r2SCAN run on NaScHfSe4 (space group P21/m) finished: shear modulus = 17 GPa, Young's modulus = 44 GPa
r2SCAN+U run on Cu2NiMn3O8 (space group C2/m) finished: shear modulus = 38 GPa, Young's modulus = 102 GPa
r2SCAN run on KHg4Ga5Se6S6 (space group P1) finished: shear modulus = 17 GPa, Young's modulus = 43 GPa
r2SCAN run on LaPd6Sn (space group P4/mmm) finished: shear modulus = 46 GPa, Young's modulus = 124 GPa
r2SCAN run on Pb2TeO6 (space group P312) finished: shear modulus = 36 GPa, Young's modulus = 95 GPa
r2SCAN run on Ni2RhAu2Zn3Ga (space group I4mm) finished: shear modulus = 46 GPa, Young's modulus = 126 GPa
r2SCAN run on Ta2Fe3Ge2 (space group R3m) finished: shear modulus = 125 GPa, Young's modulus = 317 GPa
r2SCAN+rVV10 run on BiSbS3 (space group Pnma) finished: shear modulus = 19 GPa, Young's modulus = 48 GPa
r2SCAN run on Sc6AsS3 (space group P21/m) finished: shear modulus = 49 GPa, Young's modulus = 125 GPa
r2SCAN+rVV10 run on LiMgAl2SbTe3 (space group Cm) finished: shear modulus = 17 GPa, Young's modulus = 45 GPa
r2SCAN run on Pr3VO7 (space group P6_3) finished: shear modulus = 51 GPa, Young's modulus = 133 GPa
PBEsol run on KCuTe (space group P2_13) finished: shear modulus = 7 GPa, Young's modulus = 19 GPa
r2SCAN run on La6WO12 (space group R-3) finished: shear modulus = 54 GPa, Young's modulus = 143 GPa
r2SCAN run on LiGdOSe (space group P4/nmm) finished: shear modulus = 40 GPa, Young's modulus = 102 GPa
r2SCAN+rVV10 run on InSe3 (space group P1) finished: shear modulus = 9 GPa, Young's modulus = 24 GPa
r2SCAN run on LuHO (lutetium oxyhydride) (space group F-43m) finished: shear modulus = 85 GPa, Young's modulus = 214 GPa